Calculated properties

[DD-r2SCANH with spin-orbit coupling] YPO4·2H2O (space group C2/c): theoretical VBM–CBM gap = 10.02 eV
[r2SCAN+DMFT at 600 K with a fixed double counting, paramagnetic] YCoIn5 (space group No. 123): PM-state E_gap (DMFT) = 0.0 eV, m*/m_DFT from DMFT = 1.17, DMFT electronic specific heat coefficient per formula unit = 6.2 mJ/(mol K²), highest DMFT-calculated instantaneous local moment along the quantization axis = 1.38 Bohr magnetons, largest long-time local moment (z component, paramagnetic DMFT) = 0.12 Bohr magnetons
[DFT (r2SCAN)] BaAg2In5 (space group No. 71): heat of formation = -0.31 eV/atom
[DFT (r2SCAN)] Y10NiAl3 (20-21) surface (space group No. 194): specific surface energy = 1.12 J/m²
[r2SCAN+U] Ca2MnTaO6 (space group No. 11): mean atomic volume = 11.8 Å³ per atom
[r2SCAN+rVV10] ordered CdTe0.2Se0.8 (space group No. 156): bulk elastic modulus = 51 GPa
[DFT (r2SCAN)] CaLa12Ni6 (space group No. 204): calculated density = 6.07 g/cm³, decomposition energy ΔE_d (compound minus competing phases) = 22 meV per atom, crystal binding energy relative to isolated atoms = 4.24 eV/atom, total DOS at the Fermi energy = 1.33 per eV per atom
[r2SCAN+rVV10] CuBeGaSe3 (space group No. 9): calculated density = 5.27 g/cm³, decomposition energy ΔE_d (compound minus competing phases) = 25 meV per atom, crystal binding energy relative to isolated atoms = 3.86 eV/atom
[hybrid DFT (HSE06)] Y2CTe (space group No. 194): HSE06 bulk modulus = 92.9 GPa, G_HSE06 = 63 GPa, HSE06 Young's modulus = 155 GPa
[DFT (r2SCAN)] SrCaGe (space group Pnma): magnetic moment = 0.00 μ_B/atom
[DFT (r2SCAN)] cubic GeTe (space group Fm-3m): heat of formation = 0.00 eV/atom; vs experiment: GeTe (R3m): formation enthalpy -7.8 kcal/mol (298 K)
[r2SCAN+rVV10] CuVSb2S6 (space group No. 1): shear modulus G = 18 GPa, Young's modulus (Y) = 46 GPa